layer of atomic N on the Al/Sc-terminated Al3Sc(111) surface, 4.6 at./nm² of N / rev-vdW-DF2 (remark: this method missed its lab check on pure metals) / mean adsorption energy per N atom (N taken from gaseous NH3 minus 3/2 H2, negative if exothermic) -0.68 eV
a layer of atomic N on the Mo(110) surface, 5.3 N atoms/nm² / BEEF-vdW on rescaled rev-vdW-DF2 geometries (remark: the same calculation in rev-vdW-DF2 missed its lab check on pure metals) / mean adsorption energy per N atom (N taken from gaseous NH3 minus 3/2 H2, negative if exothermic) -0.88 eV
layer of atomic N on the Al-terminated θ-CuAl2(001) surface, 9.6 at./nm² of N / RPBE on rescaled rev-vdW-DF2 geometries (remark: the same calculation in rev-vdW-DF2 missed its lab check on pure metals; the layer reconstructs the surface, and other reconstructions may be lower; metastable, as a structure with another adatom moved lies lower) / mean adsorption energy per N atom (N taken from gaseous NH3 minus 3/2 H2, negative if exothermic) -0.18 eV
a layer of atomic N on the W(110) surface, 5.3 N atoms/nm² / BEEF-vdW on rescaled rev-vdW-DF2 geometries (remark: the same calculation in rev-vdW-DF2 missed its lab check on pure metals) / mean adsorption energy per N atom (N taken from gaseous NH3 minus 3/2 H2, negative if exothermic) -0.95 eV
layer of atomic N on the Ni/Si-terminated NiSi(111) surface, axes b < a < c, 5.2 N atoms/nm² / rev-vdW-DF2 (remark: this method missed its lab check on pure metals; the layer reconstructs the surface, and other reconstructions may be lower) / mean adsorption energy per N atom (N taken from gaseous NH3 minus 3/2 H2, negative if exothermic) 0.11 eV